{"formula": "reaction Mo(C6H6)(CO)3* → Mo(cyclo[CCHCHCHCHCH])(CO)3* + H* on Mo(110) precovered with 11.4 O per nm²", "case": "A = 1.75 nm²", "xc": "rev-vdW-DF2", "remark": "this method missed its lab check on clean surfaces' barriers; the layer has a lower arrangement that the search missed; the layer rearranges into a higher form than its reference, and a lower one may exist; any barrier to entering the layer is left out", "transition-state level on the energy profile, with the gas-phase reactant as zero [eV]": -0.11}
{"formula": "reaction Zn(C2H5)2* → Zn(C2H5)* + C2H5* on Ir(111) precovered with 2.5 Me-amd per nm²", "case": "1.61 nm² cell, Me-amd: N,N'-dimethylacetamidinate", "xc": "optB88-vdW//rev-vdW-DF2", "remark": "the same calculation in rev-vdW-DF2 missed its lab check on clean surfaces' barriers; the saddle is mainly another motion than the bond's breaking", "transition-state level on the energy profile, with the gas-phase reactant as zero [eV]": -1.23}
{"formula": "reaction Rh(hfac)(CO)2* → Rh(CO)2* + hfac* on Rh(111) precovered with 10.2 Si per nm²", "case": "1.57 nm² cell, hfac: hexafluoroacetylacetonate", "xc": "rev-vdW-DF2", "remark": "this method missed its lab check on clean surfaces' barriers", "transition-state level on the energy profile, with the gas-phase reactant as zero [eV]": -2.75}
{"formula": "reaction Ru(C6H6)(chd)* → Ru(cyclo[CCHCHCHCHCH])(chd)* + H* on Al-terminated RuAl(100) precovered with 16.1 H per nm²", "case": "1.61 nm² cell, chd: 1,3-cyclohexadiene", "xc": "RPBE//rev-vdW-DF2", "remark": "the barrier may be too high, as the path starts above the reactants' lowest state; any barrier to entering the layer is left out", "transition-state level on the energy profile, with the gas-phase reactant as zero [eV]": 1.19}
{"formula": "the reaction CH3OH* → CH3O* + H* on Ru(10-15) precovered with 1.2 chd per nm²", "case": "1.69 nm² cell, chd: 1,3-cyclohexadiene", "xc": "optB88-vdW//rev-vdW-DF2", "remark": "the same calculation in rev-vdW-DF2 missed its lab check on clean surfaces' barriers; any barrier to entering the layer is left out", "transition-state level on the energy profile, with the gas-phase reactant as zero [eV]": -0.26}
{"formula": "TiSi₂(131) surface step SiBr₂I₂(ad) → SiBrI₂(ad) + Br(ad) (Strukturbericht C54, Si/Ti-terminated, cell edges a < b < c)", "xc": "optB88-vdW//rev-vdW-DF2", "remark": "the same calculation in rev-vdW-DF2 missed its lab check; it probably has a faster way to split; an earlier saddle may be higher; a reactant or product has no intact minimum", "transition-state level on the energy profile, with the gas-phase reactant as zero [eV]": -2.84}
{"formula": "dissociation of adsorbed SiH₃N(CH₃)₂ into SiH₂N(CH₃)₂* and H* on the Ni/Si-terminated (111) surface of NiSi at a Cp precoverage of 1.9 nm⁻²", "case": "A = 1.54 nm²", "xc": "RPBE//rev-vdW-DF2", "remark": "the saddle has no imaginary mode on a rigid slab; any barrier to entering the layer is left out; the saddle is mainly another motion than the bond's breaking", "transition-state level on the energy profile, with the gas-phase reactant as zero [eV]": 0.64}